Computed values

formula; case; functional; remark; infrared intensity (per cell, field normal to the surface) [km/mol]
H-passivated Si(100)-2×1 surface made up of H–Si–Si–H dimers; "band of the rock of CH3 bonded to Si (mixed with the antisymmetric Si-C stretch of CH3 bonded to Si; the 2nd highest in wavenumber of 3 such; 2 modes per cell) at the reacting site after the step Si-H* + SiMe3(NMe2) → Si-SiMe3* + HNMe2, 1.2 nm² supercell"; DFT (PBEsol); "not checked against measurements; the product may have lower forms"; 2.1